1. trigonal Mn3Si2Te6 in P-31c, neutral V_Te defect, cell size N_atoms = 44: DFT-PBEsol (remark: not the ground state; doubtful: the moment doesn't fit the electron count, so bands are partly filled on this k-mesh) density of states within about 0.4 eV of the Fermi energy 0.543 states/eV per atom, spin polarization P close to the Fermi level -14.76 %, total spin moment per cell 50.5 Bohr magnetons, largest atomic spin magnetic moment 4.135 Bohr magnetons
2. PuAl2 in Fd-3m, Hf substituting for Pu, 1 in 16: GAM total spin moment per cell 6.024 Bohr magnetons, largest atomic spin magnetic moment 5.326 Bohr magnetons
3. orthorhombic RbKAuBr4 in Pmmm: DFT-PBEsol volume per atom 35 A^3/atom
4. tetragonal BaSr2Fe2O6(101) slab in I4/mmm, 11.3 Å thick film: DFT-r2SCAN (remark: not the ground state) theoretical E_gap 0.0 eV
5. Ag4AlGa3S8 in C2: DFT-PBEsol (remark: doubtful: it relaxed to a cell whose proportions differ from the given one's by over 8%) hole effective mass (harmonic mean over directions) 0.428 m₀, energy of mixing ΔE_mix (reference states: AgGaS2 and AgAlS2, both in space group I-42d) 0.681 meV per atom
6. Ge5Si3 in P-4m2, P substituting for Ge (site 3 of 3), 1 in 20: DFT (LDA) (remark: doubtful: it includes the strain energy of another functional's geometry) energy of substitution 0.4 eV
7. orthorhombic YAlC(110) slab in Cmcm, 9.7 Å thick film: HISS theoretical E_gap 0.0 eV
8. tetragonal CaZn2AlSi in I-4m2: DFT-PBEsol density of states within about 0.2 eV of the Fermi energy 0.186 states/eV per atom
9. Au5Ag2 in C2/c, (100) surface, 12.8 Å film: MACE-MPA-0 (machine-learned potential) surface formation energy 0.9 J m-2
10. antifluorite Mg2C, Se_C defect, 1/16 substitution: BLYP (remark: doubtful: the moment doesn't fit the electron count, so bands are partly filled on this k-mesh) total spin moment per cell 0.812 Bohr magnetons, largest atomic spin magnetic moment 0.004 Bohr magnetons
11. hexagonal Rb2NaAs in P63/mmc: DFT-r2SCAN CBM effective mass 0.14 m₀
12. trigonal Li3PrSb2 in P-3m1: DFT-PBEsol heat of formation -0.8 eV per atom